CSi3 in Pm, neutral missing silicon atom (VSi) (site 2 of 9), supercell size: 24 atoms | DFT (PBEsol) | electronic DOS in a window of about ±0.4 eV centered on the Fermi energy: 0.191 states/eV per atom
HfNbAlC in P-3m1, N substituting for C (next to 6 Hf), 1 in 8 | DFT (PBEsol) | electronic DOS in a window of about ±0.4 eV centered on the Fermi energy: 0.336 states/eV per atom
zeta′-Au5Sn | DFT (PBE) (remark: doubtful) | electronic DOS in a window of about ±0.4 eV centered on the Fermi energy: 0.245 states/eV per atom
Ta2W2CN3 in P3m1, nitrogen-site phosphorus (PN) (next to 6 W), on 1 of 12 sublattice sites | DFT (PBEsol) | electronic DOS in a window of about ±0.4 eV centered on the Fermi energy: 0.228 states/eV per atom
Sn2Ge3Si7 in P3m1, silicon-site phosphorus (PSi) (site 5 of 7), on 1 of 21 sublattice sites | DFT (PBEsol) | electronic DOS in a window of about ±0.4 eV centered on the Fermi energy: 0.171 states/eV per atom
barium cadmium antimonide (BaCd2Sb2) in P-3m1 | PBE+D3(BJ) | electronic DOS in a window of about ±0.4 eV centered on the Fermi energy: 0.044 states/eV per atom
Pt-Ga compound Pt2Ga3 in P-3m1, gallium-site cadmium (CdGa) (6-fold site), 11.1% Cd doping | PBE+rVV10L | electronic DOS in a window of about ±0.4 eV centered on the Fermi energy: 0.260 states/eV per atom
Fe in I4/mmm, neutral monovacancy (VFe), supercell size: 32 atoms | DFT (PBE) | electronic DOS in a window of about ±0.4 eV centered on the Fermi energy: 1.294 states/eV per atom | spin polarization around the Fermi energy: 0.10 % | total spin moment per cell: 2.582 Bohr magnetons | highest spin magnetic moment among all atomic sites: 2.051 Bohr magnetons
Ag-Pd-Au-Sn compound AgPd2AuSn2 in P-3m1, gold-site mercury (HgAu), on 1 of 6 sublattice sites | TPSS | electronic DOS in a window of about ±0.4 eV centered on the Fermi energy: 0.309 states/eV per atom
NbWS2Se2, isolated sheet, biaxial strain ε∥ = +1.6% | DFT (PBEsol) | electronic DOS in a window of about ±0.4 eV centered on the Fermi energy: 0.446 states/eV per atom
platinum nickel germanide (PtNiGe) in Pmmn, nickel-site copper (CuNi), 8.33% Cu doping | DFT-LDA | electronic DOS in a window of about ±0.4 eV centered on the Fermi energy: 0.458 states/eV per atom
tungsten telluride (WTe2), isolated sheet | DFT (PBEsol) | electronic DOS in a window of about ±0.4 eV centered on the Fermi energy: 0.220 states/eV per atom